Computed values

At the PBEsol+SOC level, GdOH (P4/nmm, tetragonal) (remark: doubtful) shows an orientationally averaged effective hole mass (harmonic average) of 0.841 m₀.
At the CHGNet 0.3.0+D3(BJ) (machine-learned potential) level, Mg3Mn3Se4Te2 (P3m1) (+3% biaxial strain in the (0001) plane, other dimensions held) (remark: not the ground state; without LO-TO splitting) shows a highest phonon wavenumber at q = 0 (without LO–TO splitting) of 240 1/cm.
According to PET-OMAD-S (machine-learned potential), Al4NP2Bi (Pmm2, orthorhombic) (remark: without LO-TO splitting) has a highest phonon wavenumber at q = 0 (without LO–TO splitting) of 484 1/cm.
According to N12, Sr3Sc2O5Se (P4/mmm) (remark: without LO-TO splitting) has a highest phonon wavenumber at q = 0 (without LO–TO splitting) of 739 1/cm.
At the r²SCAN+D3(BJ) level, K2YBiS4 (P2/m) (+0.75% uniaxial strain along [100]) shows a total energy per atom referenced to zero strain of 0.353 meV/atom and a σ (uniaxial, tension positive) of 0.579 GPa.
According to B1WC, gallium sesquisulfide (Imm2, orthorhombic) (+1% equibiaxial strain in (001)) has a theoretical band gap Eg of 2.51 eV. When unstrained Ga2S3 (α, monoclinic, Cc) is measured, the optical gap is 3.44 eV.
At the DFT-PBEsol level, zinc silicon diphosphide (Pna21, orthorhombic) shows a wavenumber of the lowest-lying optical phonon at the Brillouin zone centre (negative if imaginary) of 81.03 1/cm.
According to DFT (LDA), MgLu3O (Pm-3m) (+2% biaxial strain in the (111) plane) has a density of states within about 0.2 eV of the Fermi energy of 0.587 states/eV per atom.
According to DFT-r2SCAN, Ba4SbCl5 (Immm) has a low-frequency dielectric constant of 8.9.
At the r²SCAN+rVV10 level, Fe2BiSbO8 (Immm, orthorhombic) (uniaxial strain ε = +2.4% along [100]) shows a largest on-site spin moment of 4.040 μ_B, a total energy per atom referenced to zero strain of 5.708 meV/atom and a σ (uniaxial, tension positive) of 6.561 GPa.
According to PET-OMat-S+D3(BJ) (machine-learned potential), silver copper aluminum sulfide (AgCuAl2S4) (I-42m, tetragonal) (remark: without LO-TO splitting) has a highest phonon wavenumber at q = 0 (without LO–TO splitting) of 458 1/cm.
At the PET-MAD-S 1.6 (machine-learned potential) level, ScIrAg6 intermetallic (Fm-3m, cubic) shows a bulk modulus B of 122 GPa.